Simulation summary

Formula; Symmetry; System; Theory; Remark; Result
HfSSe; P6₃mc; -; PBE+D3(BJ); -; density of states within about 0.4 eV of the Fermi level 0.186 states/eV per atom
BaSrNbTiO₆; P4/mmm; superlattice, 2/2 stacking; r2SCAN; doubtful: the k-mesh, or the interpolation on it, may be too coarse; density of states within about 0.4 eV of the Fermi level 0.206 states/eV per atom
Cu₃Te₂; P4mm; -; PBEsol; -; density of states within about 0.4 eV of the Fermi level 0.390 states/eV per atom
ordered Hf₀.₅Ti₀.₅TaNbC₃; P3m1; superlattice, 1/1 stacking; PBEsol; -; density of states within about 0.4 eV of the Fermi level 0.305 states/eV per atom
In₂Al₄As₄BiP; P3m1; superlattice, 2/2 stacking; PBEsol; -; density of states within about 0.4 eV of the Fermi level 0.152 states/eV per atom
YIrAl; Imma; -; PBEsol; -; density of states within about 0.4 eV of the Fermi level 0.628 states/eV per atom
fcc Cu; -; -; PBEsol; -; density of states within about 0.4 eV of the Fermi level 0.311 states/eV per atom
Ni2In-type MnNiGe; -; -; PBE; -; "density of states within about 0.4 eV of the Fermi level 0.673 states/eV per atom; spin polarisation near the Fermi level -16.58 %; largest spin moment on one atom 2.773 μB"
ordered Hf₀.₅Zr₀.₅STe₀.₅Se₀.₅; P3m1; superlattice, 2/2 stacking; optB88-vdW; -; density of states within about 0.4 eV of the Fermi level 0.172 states/eV per atom
MoNiCuAl; Pmmm; -; PBEsol; doubtful: the average over energy may be far from the value at the Fermi level itself, and can even change the other way; density of states within about 0.4 eV of the Fermi level 0.959 states/eV per atom
TiMoSiGe; P3m1; superlattice, 1/1 stacking; PBE; -; density of states within about 0.4 eV of the Fermi level 0.624 states/eV per atom
Y2PtAuZn2; P4mm; 2 + 2 superlattice; PBE; doubtful: the k-mesh, or the interpolation on it, may be too coarse; density of states within about 0.4 eV of the Fermi level 0.427 states/eV per atom